Calculated properties

Q: What does HSE06+D3 give for (C12H8Cl)Cl (space group No. 2)?
A: The heat of formation is 0.05 eV atom⁻¹.

Task: estimate the PBEsol+DMFT at 600 K with U = 7 eV, paramagnetic result for Cs2VBr6 (space group No. 139) (u: 7.0, double counting: following, kelvin: 600).
Answer: PM-state E_gap (DMFT) 0.0 eV, largest persistent on-site moment along one axis in the paramagnetic DMFT solution 1.1 μB and largest instantaneous local magnetic moment along one axis from DMFT 1.75 μB